First-principles data

PET-OMAD-S (machine-learned potential) gives the (101) surface of YHfCu4 (P4/mmm) (9.3 Å film) a surface energy per unit area of 1.79 J m-2. Measurements on bulk NbCo2 (MgCu2 type, Fd-3m) find a band gap of 0 eV (a metal, no gap). PBEsol+DMFT predicts that the (10-10) surface of NbCo2 (P63/mmc) (4.1 Å film) has a calculated energy band gap of 0.00 eV. DFT-HSE06 predicts that Li at the Au position in Ti4AuC2As (#187) (1 in 4) (remark: doubtful: it includes the strain energy of another functional's geometry) has a substitutional energy of 0.84 eV. DFT-HSE06 gives P at the S position in HgZnS2 (#115) (1 in 16) a calculated widest DOS gap near the Fermi level EF of 1.318 eV and a calculated ε(lowest unoccupied) − ε(highest occupied) of 0.000 eV. HSEsol gives a two-dimensional crystal of LaHBr2 (#194) (1 layer) a calculated energy band gap of 5.05 eV. DFT (LDA) predicts that a neutral Au vacancy (site 1 of 7) in PdAu14In (#38) (32-atom cell) has a DOS within ~0.4 eV of EF of 0.282 states/eV per atom. HSEsol predicts that EuCdPb (#186) has a DOS within ~0.2 eV of EF of 0.089 states/eV per atom, a spin polarization near EF of 32.58 % and a largest single-site spin moment (m_max) of 6.997 Bohr magnetons. DFT-PBEsol predicts that Pd at the Ni position (6-fold site) in Ni2AuSe3 (#164) (1 in 12) has a substitutional energy of -0.11 eV. DFT-r2SCAN gives the (110) surface of low-cristobalite AlPO4 (C2221) (5.1 Å film) (remark: doubtful) an average nearest-neighbor distance of 1.566 Å and a smallest interatomic separation of 1.522 Å. BLYP predicts that the (100) surface of Na2AgPO4 (I-42m) (12.1 Å film) has a VBM depth below vacuum of 4.32 eV. DFT-HSE06 predicts that a neutral Pd vacancy (12-fold site) in Pd6Sb2P (#157) (27-atom cell, from the pure elements) (remark: doubtful: it includes the strain energy of another functional's geometry) has a defect formation enthalpy ΔHf of 1.23 eV. DFT-HSE06 gives a (001) surface slab of MgIn8 (about 10 Å thick, with Cd for the outermost In) a vacuum work function of 4.15 eV. DFT-PBEsol predicts that a neutral Pt vacancy (site 1 of 2) in NpPt3 (P63/mmc) (32-atom cell) has an average outward displacement of the defect's nearest neighbors of -0.035 Å and a maximum atomic displacement in the host lattice of 0.151 Å. DFT-HSE06 gives Cs2CaClI3 (Immm) a unit-cell parameter a of 5.412 Å, a lattice constant b of 6.182 Å, a lattice constant c of 19.77 Å, a density of 3.626 g/cm^3, an average nearest-neighbor distance of 3.229 Å and a smallest interatomic separation of 2.706 Å. HISS predicts that the (110) surface of YAlC (Cmcm) (16.2 Å film) has a vacuum work function of 3.21 eV. DFT-r2SCAN predicts that a neutral Al vacancy (site 2 of 2) in Zn3Al2Sn3N8 (#81) (32-atom cell, from the pure elements) (remark: doubtful: the cell, or its vacuum, may be too small for this result) has a defect formation enthalpy ΔHf of 8.95 eV. DFT-r2SCAN predicts that TiNbMoZn(110) surface (#99) (9.2 Å film) has an average nearest-neighbor distance of 2.661 Å, a film thickness measured between the outermost atomic centers of 7.014 Å and a smallest interatomic separation of 2.606 Å. PBEsol+D3(BJ) predicts that CsAuTe(001) surface (#51) (7.3 Å film) has an E_vac − E_CBM of 1.64 eV. DFT-r2SCAN predicts that BaLa2Ru6Sb6 (#69) has a La–neighbour distance averaged over the 16 closest atoms of 3.551 Å. DFT-r2SCAN predicts that Ge at the Sn position in HfSnO4 (#113) (1 in 4) has a calculated widest DOS gap near the Fermi level EF of 3.281 eV and a calculated ε(lowest unoccupied) − ε(highest occupied) of 3.281 eV. BEEF-vdW predicts that Sb substituting for Sn (next to 3 Ge and 1 Si) in Sn2Ge7Si7 (Pm) (1 in 4) has a substitutional energy of 0.38 eV. DFT-HSE06 predicts that Ga4AlN3P2(100) surface (#5) (11.5 Å film) has a VBM depth below vacuum of 5.77 eV. r²SCAN+D3(BJ) gives Sb at the Te position (site 3 of 8) in HfZr2PtTe8 (#156) (1 in 32) a unit-cell parameter a of 3.985 Å, a lattice constant c of 25.54 Å, an average distance from the dopant site to its 3 nearest neighbors of 2.894 Å and a relative change in volume per atom of -0.227 %. DFT-PBEsol predicts that Sr at the Y position in Y2ScAlN4 (#12) (1 in 8) has a calculated widest DOS gap near the Fermi level EF of 0.430 eV and a calculated ε(lowest unoccupied) − ε(highest occupied) of 0.000 eV.